## Rb2ThO3 [C2/m], temperature: 300
r2SCAN results
phonon thermal conductivity κph in the direction where it is highest, from the Boltzmann equation with r2SCAN at 300 K: 1.83 W/(m·K)
r2SCAN BTE phonon thermal conductivity κph in the direction of poorest heat conduction at 300 K: 1.01 W/(m·K)
κL,max/κL,min at 300 K (r2SCAN, BTE): 1.82
r2SCAN-BTE orientationally averaged lattice thermal conductivity at 300 K in the isotopically pure limit: 1.41 W/(m·K)
average frequency-normalised phonon broadening at 300 K at the r2SCAN level: 3.8 %
relative coherence contribution to the lattice thermal conductivity at 300 K (r2SCAN): 18 %

## rhombohedral magnesium orthotellurate (Mg3TeO6) [R3]
HSE06 results
computed energy band gap: 5.04 eV